Simulation summary

The etch step F2(g) → F (on a further Si) + F (on a further Si and a further Si), with the surface's Si-Si parted (the first reaction of F2 near the Si-Si dimer bond of (*Ge)2(*SiF)SiF; Ge in place of two of the site's Si neighbours) on F-terminated Si(100)-(2×1), one F per dimer atom (1.18 nm² surface cell) was studied in HSE06-D3(BJ)//r²SCAN+rVV10 (remark: not checked against measurements), where its reactant adsorption energy before reaction (negative means binding) equals -0.02 eV and its product energy with respect to the separated reactants equals -5.60 eV.

The reaction O-SiMe3* + InMe3 → O-InMe2* + SiMe4 (inhibitor's displacement; following O-H* + SiMe3(NMe2) → O-SiMe3* + HNMe2; the grafted Si is bonded to one O of the surface) on low-cristobalite SiO2(101) with 4.9 single silanol groups per square nanometre (1.63 nm² surface cell) was studied in ωB97M-V//r²SCAN+rVV10 (remark: not checked against measurements), where its reactant adsorption energy (negative if bound) equals -0.94 eV, its energy of reaction between isolated reactants and isolated products equals -0.21 eV, its reaction energy to the adsorbed product state, referenced to the separated reactants, before desorption equals -0.73 eV and its desorption energy E_des (gaseous product) equals 0.52 eV.

Within HSE06-D3(BJ)//r²SCAN+rVV10, the etch step (*Ge)(*GeH)(*Si)SiH + H2O(g) → (*Ge)(*Si)SiH(OH) + *GeH2 (H2O breaking the Si-Ge dimer bond) on Si0.5Ge0.5(100) 2×1 with a single H bonded to each dimer atom (four-coordinate silicon site, initial bond distances 1.49 Å to hydrogen, 2.36 Å to silicon, 2.40 and 2.45 Å to germanium, 1.22 nm² cell) (remark: not checked against measurements; one random arrangement of the alloy) is found to have a reactant adsorption energy before reaction (negative means binding) of -0.16 eV, a product energy with respect to the separated reactants of -0.62 eV and an E_rxn at the lowest-energy site found, separated reactants → product of -0.68 eV.

Within r²SCAN+rVV10, the reaction C2H2(g) → C2H2* (addition to dangling bonds; one C atom bonds to each site) at two neighbouring top atoms (bare C and bare C) on otherwise hydrogen-covered 4H-SiC(000-1) (0.98 nm² surface cell) (remark: not checked against measurements) is found to have a reactant adsorption energy (negative if bound) of -0.22 eV and an E_rxn (product vs. separated reactants) of -4.38 eV.

Within HSE06-D3(BJ)//r²SCAN+rVV10, the etch step (*N)3Si(NH2) + HF(g) → (*N)3SiF + NH3(g) (HF replacing NH2) on amorphous Si3N4 with 4.3 NH2 and 4.3 NH per nm² (at the Si that starts bonded to N at 1.72, N at 1.75, N at 1.77 and N at 1.77 Å, whose 1.72 Å bond breaks, 1.16 nm² cell) (remark: not checked against measurements; one patch of a glass that a learned potential made; one site of one small amorphous model; the surface is metastable, as it has a lower form) is found to have an E_ads of the reactant (negative if bound) of -0.94 eV.

The etch step *HfF3 + HF(g) → *HfF3-F + H (on 1 O) (HF splitting its H-F bond; once the site has reacted with 3 HF) on bare amorphous HfO2 (1.19 nm² cell) was studied in r²SCAN+rVV10 (remark: not checked against measurements; one patch of a glass that a learned potential made), where its reactant adsorption energy before reaction (negative means binding) equals -1.30 eV.